Calculated properties

crystal	case	method	remark	σ$_p$ (direct multiphonon, 300 K, q = -2) [cm²]	σ$_p$ (direct multiphonon, 150 K, q = -2) [cm²]	σ$_p$ (direct multiphonon, 450 K, q = -2) [cm²]	C$_p$ (300 K, direct multiphonon capture, defect charge q = -2 before capture) [cm³/s]	thermal activation energy of σ$_p$ near 300 K, hole capture by the defect in charge state -2 [eV]
monoclinic HfO$_2$	barium atom occupying a hafnium lattice site (Ba$_{Hf}$), M$_{tot}$ = 1 μ_B at q = -1, M$_{tot}$ = 0 μ_B at q = -2	HSE06 + one-dimensional multiphonon theory	one charge is never the lowest (negative U); the host also self-traps holes; from an extrapolated curve; other routes probably dominate; near or past the s-wave limit, so it only shows fast capture; depends on where the coupling is taken; such values missed their lab check badly, and real capture can be far faster	6.8e-15	1e-14	5.5e-15	4.5e-08	-0.01